Computed values

Task: estimate the r2SCAN with HSE06 band edges result for the Li–InAs(001) interface (remark: this method failed a lab check: a barrier's change between two contacts on one III–V crystal; this method failed a lab check: a barrier's change between two nitrides or other such compounds on Si or Ge).
Answer: electron barrier -1.11 eV and hole barrier 1.36 eV

Task: estimate the r2SCAN meta-GGA result for the TiN–CdS(10-10) interface.
Answer: interface energy 0.656 J/m²

Task: estimate the r2SCAN+rVV10 with HSE06 band edges result for P21/c XeF4(10-2) on P63/mmc MoS2(0001).
Answer: valence offset (film less substrate) -4.02 eV and conduction offset (film less substrate) -0.818 eV

Q: What does r2SCAN+rVV10 give for cubic CdTe(111)B covered by trigonal TiS2(0001)?
A: The work of separation is 0.325 J/m², the shortest distance across is 2.61 Å and the interface dipole is 0.669 eV.

Task: estimate the r2SCAN+rVV10 result for P31c Si3N4(10-10) on P-4m2 Si3Ge(112) [diamond structure (110)].
Answer: work of separation 2.61 J/m², shortest distance across 1.72 Å and interface dipole -0.435 eV

Task: estimate the r2SCAN+rVV10 with HSE06 band edges result for HfO2(011) (Pbca) with a monoclinic Ta2O5(100) overlayer.
Answer: valence offset (film less substrate) -0.115 eV and conduction offset (film less substrate) -1.44 eV

Task: estimate the r2SCAN meta-GGA result for TaMo (space group Cmmm, #65).
Answer: density 13.77 g/cm³, energy above competing phases 94 meV/atom, cohesive energy 6.90 eV/atom and states at Fermi level 0.70 per eV per atom

Task: estimate the r2SCAN+rVV10 with HSE06 band edges result for P42/mnm SnO2(110) on Pbcn AlTaO4(010).
Answer: valence offset (film less substrate) -0.979 eV and conduction offset (film less substrate) -3.11 eV

Task: estimate the r2SCAN+rVV10 with HSE06 band edges result for cubic TiW(110) [bcc (110)] on top of tetragonal La2O2Te(103) (remark: this method failed a lab check: a barrier's change between two metals on one substrate).
Answer: electron barrier 0.799 eV and hole barrier 1.82 eV

Task: estimate the r2SCAN+rVV10 result for hexagonal InN(11-20) covered by cubic AlAs(110).
Answer: work of separation 1.49 J/m², shortest distance across 1.85 Å and interface dipole 0.617 eV

Q: What does r2SCAN+rVV10 give for tetragonal TeO2(110) covered by cubic AlP(111)B, fit 2?
A: The work of separation is 1.70 J/m², the shortest distance across is 1.74 Å and the interface dipole is 1.15 eV.

Task: estimate the r2SCAN+rVV10 result for triclinic HfZrO4(001) [baddeleyite (001)] covered by monoclinic HfSe3(001).
Answer: work of separation 0.400 J/m², shortest distance across 3.00 Å and interface dipole -0.645 eV

Q: What does r2SCAN+rVV10 give for CaBiO2I (space group I4mm, #107)?
A: The bulk modulus is 50 GPa.

Task: estimate the r2SCAN+rVV10 result for rhombohedral Sb2Te3(0001) covered by rhombohedral RbLaS2(0001).
Answer: work of separation 0.224 J/m², shortest distance across 3.84 Å and interface dipole -1.87 eV

Task: estimate the r2SCAN+rVV10 result for cubic LuNiSb(110) covered by orthorhombic Ta3N5(001).
Answer: work of separation 1.92 J/m², shortest distance across 1.90 Å and interface dipole -0.327 eV

Q: What does r2SCAN meta-GGA give for Tb on BP(110)?
A: The interface energy is -1.53 J/m².

Q: What does r2SCAN+rVV10 give for tetragonal Cu2ZnGeS4(001) covered by tetragonal Fe2B(001) (remark: this method failed a lab check: work of separation)?
A: The work of separation is 1.47 J/m².

Q: What does r2SCAN+rVV10 give for orthorhombic AgCuS(100) covered by wurtz-stannite Cu2HgSiSe4(010)?
A: The work of separation is 0.473 J/m², the shortest distance across is 2.30 Å and the interface dipole is -0.234 eV.

Task: estimate the r2SCAN+rVV10 result for tetragonal LaCuOSe(100) covered by zinc-blende AlSb(110).
Answer: work of separation 0.654 J/m², shortest distance across 1.79 Å and interface dipole 1.53 eV

Task: estimate the r2SCAN+rVV10 with HSE06 band edges result for P63/mmc Tc(0001) on Immm K2PtS2(001), fit 2 (remark: this method failed a lab check: a barrier's change between two metals on one substrate).
Answer: electron barrier 1.86 eV and hole barrier 0.542 eV

Q: What does r2SCAN+rVV10 give for rhombohedral MgCN2(01-12) covered by bcc K(100) (remark: this method failed a lab check: work of separation)?
A: The work of separation is 0.275 J/m².

Q: What does r2SCAN+rVV10 give for Bi(0001)/1L HfSe2?
A: The unrelaxed work of separation is 0.294 J/m², the spacing is 3.22 Å, the work function of the contact is 4.15 eV and the change of vacuum level on adding the sheet is 0.764 eV.

Task: estimate the r2SCAN meta-GGA result for the HfB2–AlGaAs2(001) interface.
Answer: interface energy 1.62 J/m²

Q: What does r2SCAN+rVV10 give for R-3m CuAlO2(01-12) on F-43m AlAs(110)?
A: The work of separation is 0.683 J/m², the shortest distance across is 1.80 Å and the interface dipole is -0.724 eV.